Simulation summary

crystal	symmetry	system	theory	remark	work function φ [eV]	measured
CaCo2As2	-	(101)-cut slab, ~11 Å thick, indexed on the ordered crystal's axes, outermost As replaced by Ge	rVV10	-	4.53	-
alpha-WSi2 (001) surface	-	3.9 Å slab	DFT (r2SCAN)	-	4.57	WSi2 (I4/mmm): work function = 4.62 eV
GaTaTe4	P2/m, No. 10	nanosheet, thickness of 2 layers	DFT (r2SCAN)	-	4.95	-
VPtNi (110) surface	Pmmm, No. 47	4.3 Å slab	DFT (PBEsol)	-	4.96	-
HfSeTe	P3m1	sheet, 5 layers	PBE+D3(BJ)	doubtful	4.85	-
Ta2MoReS8	Cm, No. 8	nanosheet, 1L	r2SCAN+rVV10	-	5.61	-
PtPdGe2 (100) surface	Pmn21, No. 31	3.7 Å slab	DFT (r2SCAN)	-	5.07	-
ordered W0.5Mo0.5Si2 (100) surface	Cmmm, No. 65	9.0 Å slab	DFT (LDA)	-	4.52	-
RhPtPb4	Cmme	(110) surface, 10.1 Å film	DFT (PBEsol)	-	4.07	-
ordered CuIn0.5Al1.5 (110) surface	Fmm2, No. 42	8.6 Å slab	DFT (PBE)	-	4.03	-
Ni2TlS2	-	(101)-cut slab, approximately 7 Å thick, with O on the outermost S sites	DFT (PBEsol)	-	4.66	-
HfNb3Ti2C6 (100) surface	C2/m, No. 12	6.6 Å slab	DFT (PBEsol)	-	3.86	-
TiW	Cmmm	(010) surface, 11.4 Å film	PBE+rVV10L	-	4.69	-
FePd (11-20) surface	P-6m2, No. 187	5.4 Å slab	DFT (PBE)	-	4.35	-
hexagonal Laves phase ZrAl2 (10-10) surface	-	13.7 Å slab	DFT (r2SCAN)	-	3.82	-
Cu4Al3 (11-20) surface	R-3m, No. 166	5.4 Å slab	DFT (PBE)	-	3.98	-